CdZnGeO4 [Imma] by SevenNet-0 (machine-learned potential) => lowest optical-branch frequency at the BZ center (negative for an imaginary mode) 59.08 cm^-1
AgScPBr [R3m], with the lattice vectors of KScPBr by PBE => lowest optical-branch frequency at the BZ center (negative for an imaginary mode) 72.74 cm^-1, direction-averaged optical dielectric constant 7.577, zero-frequency electronic refractive index (directional average) 2.753
intermetallic Fe₅CoNi₄ [C2/m] by EAM (force field) => lowest optical-branch frequency at the BZ center (negative for an imaginary mode) 91.42 cm^-1
RuCo2Si6 [P-3m1] by PBEsol => lowest optical-branch frequency at the BZ center (negative for an imaginary mode) 101.3 cm^-1
ZrO2 [P42/nmc] by SevenNet-l3i5 (machine-learned potential) => lowest optical-branch frequency at the BZ center (negative for an imaginary mode) 58.11 cm^-1
B2 CoAl [Pm3̄m], [111] axis strained uniaxially by +1.5% by EAM (force field) => lowest optical-branch frequency at the BZ center (negative for an imaginary mode) 343.1 cm^-1
SbSBr [Pnma] by PET-OMat-S+D3(BJ) (machine-learned potential) => lowest optical-branch frequency at the BZ center (negative for an imaginary mode) 28.45 cm^-1
intermetallic MoNi [P4/mmm] by MACE-MPA-0 (machine-learned potential) => lowest optical-branch frequency at the BZ center (negative for an imaginary mode) 98.07 cm^-1
Sr₂HfTiO₆ (strontium hafnium titanium oxide) [I4/m] by PBE => lowest optical-branch frequency at the BZ center (negative for an imaginary mode) -36.24 cm^-1, direction-averaged optical dielectric constant 5.196, zero-frequency electronic refractive index (directional average) 2.279, optical anisotropy Δn (n_e − n_o) 0.015
Pt2Mo-type VNi2 [Immm], +1% uniaxial strain along [100] by r2SCAN => lowest optical-branch frequency at the BZ center (negative for an imaginary mode) 191.4 cm^-1
wurtzite BP by PW91 => lowest optical-branch frequency at the BZ center (negative for an imaginary mode) 216.7 cm^-1
ordered SnS₀.₅Se₀.₅ [Pmm2], [010] axis strained uniaxially by -1.5% by PBEsol => lowest optical-branch frequency at the BZ center (negative for an imaginary mode) -25.32 cm^-1